formula	system	functional	remark	result
bixbyite In$_{2}$O$_{3}$	Mo-on-In substitution next to an O self-interstitial, q = +3, 6-fold coordinated In site, host In–O bond lengths 2.13–2.23 Å	r2SCAN	-	Bader charge of O (one atom 1.0 Å from the defect's centre) -0.58 e; Bader charge of O (one atom 1.5 Å from the defect's centre) -0.63 e; Bader charge of O (one atom 1.9 Å from the defect's centre) -1.09 e; Bader charge of O (one atom 2.0 Å from the defect's centre) -1.16 e; Bader charge of O (one atom 2.1 Å from the defect's centre) -1.22 e; Bader charge of O (one atom 2.6 Å from the defect's centre) -1.18 e
hydroxylated bixbyite Y2O3(111), with 3.1 bridging OH per nm²	O atom (in ClMoO2; bonded to Mo, and to Y of the surface) of reacted MoO2Cl2 (split into ClMoO2 (on O and Y) and Cl (on Y)), coverage 0.52 per nm²	r2SCAN on r2SCAN+rVV10 geometries	other products may be lower	Bader charge of O (ground state) -0.96 e; Bader charge of O (with the core hole, counting its charge) -0.64 e; adsorbate's gain of Bader electrons with the core hole (which overstates the charge transfer) 0.42
α-cristobalite SiO$_{2}$(101) with 4.9 Q³ silanols/nm²	surface O atom (bonded to H and Si, and to Ga of the adsorbate; donating an H bond to O; level with the adsorbate-free surface's top heavy atom) beside intact adsorbed Ga(iPr)3, surface coverage 0.61 nm⁻²	r2SCAN on r2SCAN+rVV10 geometries	-	Bader charge of O (ground state) -1.48 e; Bader charge of O (with the core hole, counting its charge) -0.93 e
monoclinic HfO$_{2}$	Sn-on-Hf substitution next to a Zr-on-Hf substitution, defect charge of 0	r2SCAN	-	Bader charge of O (one atom 2.9 Å from the defect's centre, the higher in value of 2 sorts there) -1.30 e; Bader charge of O (mean over 2 atoms 3.0 Å from the defect's centre) -1.31 e; Bader charge of Hf (one atom 3.1 Å from the defect's centre) 2.65 e; Bader charge of O (one atom 3.2 Å from the defect's centre) -1.34 e; Bader charge of O (one atom 3.6 Å from the defect's centre) -1.33 e; Bader charge of O (one atom 3.8 Å from the defect's centre) -1.35 e
bare monoclinic-phase ZrO$_{2}$ ($\bar{1}$11) substrate	surface O atom (bonded to 3 Zr, and to Al of the adsorbate; 0.5 Å below the adsorbate-free surface's top heavy atom) beside intact adsorbed AlMe2(OiPr), surface coverage 0.75 nm⁻²	r2SCAN on r2SCAN+rVV10 geometries	-	Bader charge of O (ground state) -1.50 e; Bader charge of O (with the core hole, counting its charge) -0.90 e
bare amorphous Al$_{2}$O$_{3}$ substrate	surface O atom (bonded to 2 Al, and to Al of the adsorbate; level with the adsorbate-free surface's top heavy atom) beside intact adsorbed AlMe3, surface coverage 0.90 nm⁻²	r2SCAN on r2SCAN+rVV10 geometries	one small patch, and a learned potential made the glass; at best metastable, as a reacted form is lower	Bader charge of O (ground state) -1.68 e; Bader charge of O (with the core hole, counting its charge) -0.95 e
hexagonal La$_{2}$O$_{3}$	Al-on-La substitution next to a Hf-on-La substitution, charge +1, atom: O with 1 Al at 1.80 Å, 1 Hf at 2.12 Å and 2 La at 2.48 to 2.49 Å, 1.8 Å from the defect	r2SCAN	-	Bader charge of O (ground state) -1.49 e; change in the Bader charge of O (from the perfect crystal) -0.13 e